Simulation summary

crystal  space group  system  functional  remark  result
SiI4 adsorbed on CoSi(100) exposing both Co and Si atoms  -  -  r2SCAN+rVV10//rev-vdW-DF2  the same calculation in rev-vdW-DF2 missed its lab check; an adsorbate has partly split; the slab's lower magnetic state isn't used  ΔE_ads (negative for stable adsorption) -3.54 eV; E_form (ref. HI(g), SiH4(g), H2(g)) -6.30 eV
β-Si3N4(0001) with 6.0 NH2 and 6.0 NH per nm²  -  Ga atom (in C4H10Ga; bonded to 2 C, and to 2 N of the surface) of the adsorbed product of the step N-H* + GaEt3 → N-GaEt2* + C2H6, coverage 0.67 per nm²  r2SCAN+rVV10  the product may have lower forms  shortest Ga-C bond distance 1.99 Å; longest Ga–C bond length 2.02 Å; d_min(Ga_ads–N_surf) 1.98 Å; length of the longest bond from gallium to surface nitrogen 2.11 Å; vertical distance above the highest heavy atom of the adsorbate-free surface 0.4 Å
AlIr5Mg2B2  P4/mbm  r2SCAN structure  r2SCAN + SOC  -  ρλ along the a axis at constant λ 30.8 ×10⁻¹⁶ Ω m²; ρ₀λ product along c (constant mean free path approximation) 9.89 ×10⁻¹⁶ Ω m²; ρλ product (constant mean free path, from the direction-averaged conductivity) 18.1 ×10⁻¹⁶ Ω m²
diffusion of the As interstitial or interstitialcy in bulk diamond-cubic Si  -  charge 0  HSE  not checked against measurements  Em 0.18 eV
amorphous Al2O3 with 7.2 OH per nm²  -  reaction [C5H9O2]* + MoO2Cl2 → Cl* + [C5H9O2]MoO2Cl at a full inhibitor layer of pivalic acid (bound by tBuCOOH + OH* → C5H9O2* + H2O; 3.6 per nm²), less one molecule per cell,, 1.11 nm² cell  rev-vdW-DF2//r2SCAN+rVV10  not checked against measurements; from a constrained structure, not a true saddle; one patch of a glass that a learned potential made; the products lie above the transition state; the slab has a lower form  TS energy relative to separated reactants 1.08 eV
wurtzite-phase Zn0.67Mg0.33O (0001) layer between two grounded N-terminated TiN (111) contacts  -  8 cation planes thick, ordered alloy with zigzag chains of the rarer cation, rock-salt TiN strained to fit the film, abrupt single-domain model  LDA on r2SCAN+rVV10 geometries  the same calculation in HSE06 missed its lab check; the electrode is strained by up to 6.1%; an electrode reconstructed; a band edge is near the Fermi level in r2SCAN+rVV10, so carriers may spill into the film  φBn at the interface where P points from the electrode into the film 0.01 eV; n-type SBH (polarization into the interface) 0.68 eV; hole Schottky barrier height with polarization pointing away from the interface 1.64 eV; Schottky barrier for holes ΦBp (P toward the contact) 0.96 eV
Mo at the Rh(111)/β-Si3N4(0001) coincidence interface  -  one solute atom per 1.56 nm², matched at 25:3 surface cells, rotated by 30°, Si3N4 strained by 2% and 2%  GGA-PBEsol  the same calculation in r2SCAN missed its lab check; an idealized interface, with no sites tried inside the Si3N4; includes a transfer of charge that parted faces wouldn't have  Rice-Wang change in cleavage work per impurity atom (negative when embrittling), impurity left on the Si3N4 side of the cleaved interface 2.46 eV
T-phase (P4mm) PbTiO3 (001) layer between two grounded Al (001) contacts  -  17 cation planes thick, ending in PbO, fcc Al strained to fit the film, abrupt single-domain model  PBEsol on r2SCAN+rVV10 geometries  the same calculation in r2SCAN+rVV10 missed its lab check; sensitive to the k-mesh; a band edge is near the Fermi level in r2SCAN+rVV10, so carriers may spill into the film; includes any change in the interface's bonding  electron barrier change ΔΦn upon polarization switching (away from the electrode minus toward it) 0.36 eV
elementary step HN(CH3)2* + * → N(CH3)2* + H* on Mo(321)  -  -  RPBE//rev-vdW-DF2  not checked against measurements  energy change of the surface reaction, each species adsorbed on its own -1.09 eV
OsO4 + NH3 → OsO2(NH2O)(OH) (addition, gas phase)  -  -  transition-state theory with Eckart tunneling on ωB97M-V//ωB97X-D3(BJ)  not checked against measurements; may be far slower at low pressure  log₁₀ of the rate coefficient in cm³ molecule⁻¹ s⁻¹ at 100 °C in the high-pressure limit -34.9; log₁₀ of the rate coefficient in cm³ molecule⁻¹ s⁻¹ at 200 °C in the high-pressure limit -30.3; log₁₀ of the rate coefficient in cm³ molecule⁻¹ s⁻¹ at 300 °C in the high-pressure limit -27.2; log₁₀ of the rate coefficient in cm³ molecule⁻¹ s⁻¹ at 400 °C in the high-pressure limit -25.0
wurtzite AlN  P63mc  Ca on Al's site, in its lowest form at each charge  HSE  not checked against measurements  minimum principal component of the elastic dipole tensor for q = 0 (positive = expansive) 13.5 eV; intermediate principal elastic dipole component, charge 0 (sign convention: positive = expansive) 17.6 eV; maximum eigenvalue of the elastic dipole tensor Pij for q = 0 (positive = expansive) 17.8 eV
polar o-phase of ZrO2 (Pca2₁)  -  clamped to the polar phase's (001) plane at +1% biaxial strain, in its own lowest orientation  LDA  not checked against measurements  energy relative to the polar orthorhombic Pca2_1 film -3.5 meV per formula unit
amorphous In-Ga-O with In:Ga = 1:1  -  Ga atom (bonded to 4 O; 3.05 Å from the defect) at interstitial H (charge -1; as H on metal; nearest metals Ga at 1.7 Å, Ga at 2.2 Å, In at 2.3 Å, In at 2.9 Å and Ga at 3.1 Å)  LAK on r2SCAN geometries  such values missed their lab check; a learned potential made the glass; usually not the lowest form at this charge; includes a lasting rearrangement of the glass  ⁷¹Ga quadrupolar coupling constant C_Q 12.3 MHz
neutral Ar atom interacting with a neutral I atom in vacuum  -  lowest electronic state found, the interaction energy over the bare nuclei's repulsion  scalar-relativistic r2SCAN  not checked against measurements  φ(r = 1.2 Å) 0.00759; φ(r = 1.3 Å) 0.00567; φ(r = 1.4 Å) 0.00422; φ(r = 1.5 Å) 0.00317; φ(r = 1.6 Å) 0.00241; φ(r = 1.8 Å) 0.00141
TiN(100) (bare) vs. a-Si3N4 (NH2: 4.3 nm⁻², NH: 4.3 nm⁻²)  -  initial uptake of (2,4-dimethylpentadienyl)(ethylcyclopentadienyl)ruthenium after the inhibitor pyridine (100 Pa; a full layer wherever it stays), precursor at 10 Pa  transition-state theory on optB88-vdW//r2SCAN+rVV10 (no better than guessing on published processes)  r2SCAN+rVV10 missed its lab check on sticking probabilities; first steps on ideal surfaces, not a film's selectivity; one patch of a glass that a learned potential made; the slab has a lower form; this approach missed its lab check on selectivity; uptake on Si3N4 may be too low; uptake on TiN(100) may be too low  lg of the uptake rate on TiN(100) relative to that on Si3N4, at 250 °C -57.1; lg of the uptake rate on TiN(100) relative to that on Si3N4, at 350 °C -49.0
product complex (PC) for the ligand exchange RuF5(g) + Si2H6(g) → RuHF4(g) + SiH3SiH2F(g)  -  quartet  ωB97M-V//ωB97X-D3(BJ)  not checked against measurements  298 K enthalpy referenced to the isolated reactants -231.3 kJ/mol